r2SCAN-D4//ωB97X-D3(BJ) predicts that the gas-phase ion-pair formation e⁻ + Mo(NtBu)(OH)2 → Mo(NtBu)(OH)⁺ + OH⁻ + e⁻ (remark: not checked against measurements; a ground state's spin is unsure) has a thermochemical onset at 0 K of 9.41 eV. CCSD(T)//ωB97X-D3(BJ) gives the gas-phase dissociative ionization e⁻ + Mg(iPr)Cl → MgCl⁺ + iPr + 2 e⁻ (remark: not checked against measurements) a thermochemical onset at 0 K of 9.94 eV. r2SCAN-D4//ωB97X-D3(BJ) gives the gas-phase dissociative electron attachment e⁻ + SiF2Cl2 → SiFCl2 + F⁻ (remark: not checked against measurements) a thermochemical onset at 0 K of 3.30 eV. ωB97M-V//ωB97X-D3(BJ) gives the gas-phase ion-pair formation e⁻ + Si(vinyl)F2 → SiF2⁻ + C2H3⁺ + e⁻ (remark: not checked against measurements) a thermochemical onset at 0 K of 10.18 eV. r2SCAN-D4//ωB97X-D3(BJ) gives the gas-phase dissociative electron attachment e⁻ + nBu → nPr + CH2⁻ (parent molecule: butyl radical) (remark: not checked against measurements) a thermochemical onset at 0 K of 3.42 eV. PBE0-D3(BJ)//ωB97X-D3(BJ) gives the gas-phase ion-pair formation e⁻ + NHiPr → NiPr⁺ (rearranged) + H⁻ + e⁻ (parent molecule: isopropylaminyl radical) (remark: not checked against measurements) a thermochemical onset at 0 K of 9.32 eV. B2GP-PLYP-D3(BJ)//ωB97X-D3(BJ) gives the gas-phase dissociative electron attachment e⁻ + IrCp(CO)(PH3) → Ir(CO)(PH3)⁻ + Cp (remark: not checked against measurements) a thermochemical onset at 0 K of 2.69 eV. ωB97M-V//ωB97X-D3(BJ) predicts that the electron-induced dipolar dissociation of gaseous C2HCl3 into Cl⁻ and CHClCCl⁺ (parent molecule: trichloroethylene) (remark: not checked against measurements) has a thermochemical onset at 0 K of 8.81 eV.